We ran PBE on beta-FeB (Pnma) (remark: doubtful: it includes the strain energy of another functional's geometry) and found that its formation energy from the elements is -0.37 eV atom⁻¹. In experiments on it, the formation enthalpy is -71.2 kJ/mol (orthorhombic).